Task: estimate the PBE0 result for tetragonal perovskite PbTiO3.
Answer: calculated VBM–CBM gap 3.93 eV

Task: estimate the r2SCAN result for Ag1 Nb1 (Pmma).
Answer: formation energy 0.29 eV/atom

Experiment gives Ge (Fd-3m) a transverse speed of sound of 3.1 km/s (293 K). Experiment gives Ge (cubic, Fd-3m) a Debye temperature of 366 K (300 K).
Q: What does PET-OMat-S (machine-learned potential) give for Ge (Ia-3)?
A: The polycrystalline transverse sound velocity is 2.463 km/s and the elastic-constant Debye temperature T_D is 291.1 K.

Task: estimate the SevenNet-0 (machine-learned potential) result for O5 Ti1 W1 (Pmm2).
Answer: shear modulus (VRH average) 60.93 GPa and isotropic Young's modulus in the Voigt–Reuss–Hill (VRH) scheme 161.1 GPa